Computed values

Formula & Symmetry & Functional & Remark & Total magnetic moment per atom [μB per atom] \\
\hline
monoclinic Lu$_{2}$MnFeO$_{6}$ & P2$_{1}$/c, #14 & r2SCAN & - & 0.40 \\
tetragonal ScFe$_{4}$Ga$_{8}$ & I4/mmm, #139 & r2SCAN & - & 0.63 \\
βII-Li$_{2}$MnSiO$_{4}$ & - & HSE06 & - & 0.00 \\
Ti6Sn2O & I4/mmm & r2SCAN & - & 0.00 \\
tetragonal ZrNb$_{3}$Fe$_{8}$ & P$\bar{4}$m2, #115 & PBEsol & the magnetic order is undecided & 0.00 \\
hexagonal Ru$_{3}$H & P6$_{3}$/mmc, #194 & r2SCAN & - & 0.00 \\
orthorhombic SrGa$_{2}$GeN$_{4}$ & Cmc2$_{1}$, #36 & r2SCAN & - & 0.00 \\
Ti3V10O16 & Pm-3n & r2SCAN+U & - & 0.00 \\
rhombohedral ThC & R3m, #160 & r2SCAN & - & 0.00 \\
monoclinic Y$_{6}$Co$_{3}$Ni & Cm, #8 & r2SCAN & - & 0.00 \\
orthorhombic Ag$_{2}$SiO$_{3}$ & P2$_{1}$2$_{1}$2$_{1}$, #19 & r2SCAN+rVV10 & - & 0.00 \\
rhombohedral Al$_{2}$Sn$_{3}$N$_{4}$ & R3m, #160 & r2SCAN+rVV10 & - & 0.00 \\